First-principles data

When Ca2FeN2 (C2/m, No. 12) is calculated with GGA-PBEsol (remark: not the ground state), the transverse speed of sound in a polycrystal is 3.559 km/s and the elastic Debye temperature is 480.9 K.

When CoNi5In2 (I4/mmm, No. 139) is calculated with GGA-PBEsol, the transverse speed of sound in a polycrystal is 2.733 km/s and the elastic Debye temperature is 392.5 K.